Calculations on Ba4Nb2WO12 (space group R3m) with r²SCAN yield a conduction-band polaron mass of 3.1 mₑ.
With r²SCAN, we obtain for the AuLu/a-SiO₂ interface (remark: a learned potential made the glass) a work of separation with slabs frozen at the interface geometry of 1.828 J/m².
Calculations on Ir-193 Moessbauer spectrometry of Cu1 Ir1 Rh1 S4 (space group Imma) with r²SCAN yield a ΔEQ(Ir) of -2.15 mm/s, a zz component of the Ir electric-field-gradient tensor in its principal axis system of -14.0 ×10²¹ V/m² and an electric field gradient asymmetry η at the iridium nucleus of 0.09.
Calculations on Co1 Mn6 Ru1 (space group Cmmm) with r2SCAN + spin-orbit coupling yield a Ru orbital moment for magnetization along the a axis of 0.005 μB and an orbital magnetic moment of ruthenium with spins along the b axis of 0.000 μB.
With r²SCAN, we obtain for ScAuP2 (space group P4/nmm) a zz component of the Au electric-field-gradient tensor in its principal axis system of 13.5 ×10²¹ V/m² and an electric field gradient asymmetry η at the gold nucleus of 0.00.
Calculations on CdSe (101̄0) (P6₃mc) on Sb₂TeSe₂ (0001) (R3m) with r2SCAN+rVV10 yield a potential step due to the interface dipole of 0.68 eV.
With r²SCAN, we obtain for Li3 Nb1 O4 (space group I4̄3m) (at 300 K) a 50% quantile of the κL-weighted phonon frequency distribution of 71 cm-1 and a 90% quantile of the κL-weighted phonon frequency distribution of 131 cm-1.
Calculations on Ir-193 Moessbauer spectrometry of Ir1 Rh2 (space group Immm) with r²SCAN yield a ΔEQ(Ir) of -0.51 mm/s, a zz component of the Ir electric-field-gradient tensor in its principal axis system of -3.27 ×10²¹ V/m² and an electric field gradient asymmetry η at the iridium nucleus of 0.21.
Calculations on MoIr3 (space group Pmmn) with r²SCAN yield an electric field gradient asymmetry η at the molybdenum nucleus of 0.09.
Calculations on the 197Au Mössbauer spectrum of La3IrAu (space group Cmcm) with r²SCAN yield a ΔEQ(Au) of -2.82 mm/s, a zz component of the Au electric-field-gradient tensor in its principal axis system of -26.5 ×10²¹ V/m² and an electric field gradient asymmetry η at the gold nucleus of 0.12.
With r²SCAN, we obtain for C2 Ca6 Co1 N7 (space group P2₁2₁2) (at 300 K) a κL along a in a single 100 nm grain of 2.5 W/m-K, a κL ∥ b (within one 100 nm grain) of 1.5 W/m-K and a lattice thermal conductivity along the c axis within a single 100 nm grain of 4.5 W/m-K.
Calculations on SrPtAuSn2 (space group P4/nmm) with r²SCAN yield a zz component of the Au electric-field-gradient tensor in its principal axis system of -4.59 ×10²¹ V/m², an electric field gradient asymmetry η at the gold nucleus of 0.00, a magnitude of the Au quadrupole coupling constant of 60.8 MHz and a highest ν_NQR(Au) of 30.4 MHz.
With DD-RSH-CAM, we obtain for interstitial Se in Sr4SeS3 (space group C2/m) an E(+2/+1) - E_VBM of 0.36 eV, an E(0/−2) - E_VBM of 3.73 eV and an E_CBM - E(0/−2) of 0.31 eV.
Calculations on O vacancy in Ba2Si3O8 (space group P21/c) (site 4e at 0.23 0.23 0.48, in the growth that favours it most) with r2SCAN with HSE06 band edges (remark: further charges may be stable) yield a defect formation energy at the valence band maximum (q = +2) of -4.90 eV.
Calculations on a F_{O} center in F2 O1 Te1 (space group P2₁) (site 2a at 0.2 0.54 0.94, in the growth that favours it most) with r2SCAN+rVV10 with HSE06 band edges (remark: further charges may be stable) yield a defect formation energy at the valence band maximum (q = +1) of -2.32 eV and a defect formation energy at the valence band maximum (q = 0) of 1.42 eV.
With r²SCAN, we obtain for Bi1 F6 K1 Rb1 (space group P3̄1c) a mh* (ab plane) of 22 mₑ.
Calculations on R-3 MnTiO3(0001) on C2/c ZnSiO3(100) with r2SCAN+rVV10 yield a work per unit area to separate the interface into two free surfaces of 1.55 J/m² and a potential step due to the interface dipole of -0.11 eV.
With HSE06, we obtain for the La_{Zr}–La_{Zr} center in zircon-type ZrSiO₄ (remark: the host may rearrange around La_Zr–La_Zr(+1)) a M_tot (q = +1) of 1 μB.
With r2SCAN+U, we obtain for Ca1 Fe1 O12 P3 Sn1 (space group R3c) (at 300 K) a frequency below which phonons contribute 90% of κL in 100 nm grains of 190 cm-1.
Calculations on BAs (110) (F4̄3m) on Cu₃TaSe₄ (110) (P4̄3m) with r2SCAN+rVV10 yield a work per unit area to separate the interface into two free surfaces of 0.63 J/m² and a potential step due to the interface dipole of -1.36 eV.
Calculations on Na4VSe4 (space group P42/nmc) with r2SCAN + spin-orbit coupling yield a Se orbital moment for magnetization along the c axis of 0.003 μB and a Se orbital moment for magnetization along the a axis of 0.002 μB.
With r²SCAN, we obtain for ZrRh2Ir (space group P4/mmm) a zz component of the Ir electric-field-gradient tensor in its principal axis system of -9.67 ×10²¹ V/m², an electric field gradient asymmetry η at the iridium nucleus of 0.00, a magnitude of the Ir quadrupole coupling constant of 191 MHz and a highest ν_NQR(Ir) of 95.4 MHz.
Calculations on Ba2 Mg2 Sb3 (space group C2/m) with r2SCAN + spin-orbit coupling (remark: The undoped crystal's own electrons and holes change the coefficient by 10 μV/K or more up to 10¹⁸ per cm³ at 600 K and up to 10¹⁹ at 900 K, and the second set's often at heavier doping and lower temperature too. Those values hang on the gap, and on giving electrons and holes the same relaxation time. r2SCAN usually makes a gap too narrow. HSE06 gives these bands a gap of 0.68 eV) yield an intrinsic S at T = 900 K along the principal axis with the second-largest σ of -26 μV/K.
Calculations on LaCuOSe (space group P4/nmm) (on the r2SCAN structure) with G0W0 and the Wannier-Mott model, for the lowest exciton, which may be dark or indirect (remark: with the binding by the Wannier–Mott model) yield a calculated Eg (optical) of 2.72 eV. As measured, LaCuOSe (P4/nmm) has a band gap of 2.8 eV (ZrCuSiAs type).